atomic O adsorbed on amorphous SiO2 with 4.1 Si-CH3 per nm², coverage 0.69 per nm², reacted: CH3O (with CH3 from the surface, on Si); ωB97M-V//r2SCAN+rVV10 (remark: not checked against measurements; one small patch, and a learned potential made the glass; other products may be lower); reactive adsorption energy from the gas (negative if exothermic) -5.37 eV